| Formula | Symmetry | Theory | Absorption of a small sphere in water (400 to 700 nm) [μm²/μm³] | Absorption of a small sphere in water (700 to 1350 nm) [μm²/μm³] |
|---|---|---|---|---|
| Ba2Ag3Zn4Al intermetallic | #115 | r2SCAN | 24 | 4.0 |
| SrCa2Zn2Ga2 intermetallic | #166 | r2SCAN | 22 | 4.3 |